Ti2Hf2Te5SSe2 [P1] was studied in DFT-LDA (remark: doubtful: it includes the strain energy of another functional's geometry), where its energy of mixing from HfTiS3Se and HfTiTe3Se in the Cm structure equals 15.69 meV/atom.